Computed values

Al2PAs [Ima2]; GFN1-xTB (tight binding); bulk modulus K: 69 GPa
InGa2AlSb4 [Pm]; DFT (PBEsol); bulk modulus K: 50 GPa
Cs₄PdNiBi₄ [C2/m, no. 12]; PET-OMat-S (machine-learned potential); bulk modulus K: 12 GPa
Cs₃Rb₅O₄ [R3m, no. 160]; RPBE; bulk modulus K: 5 GPa
SrFeNO2 [P4/mmm]; PET-OMat-S (machine-learned potential); bulk modulus K: 104 GPa
CdI2-type MgBr2 [P-3m1]; r2SCAN+D3(BJ); bulk modulus K: 21 GPa
tantalum mononitride [Fm3̄m, no. 225], with the lattice vectors of ZrN; DFT-LDA; bulk modulus K: 196 GPa [measured: unstrained TaN (phase not stated): bulk modulus = 288 GPa]
ZrNbTi₂O₈ [C222, no. 21]; SevenNet-l3i5 (machine-learned potential); bulk modulus K: 163 GPa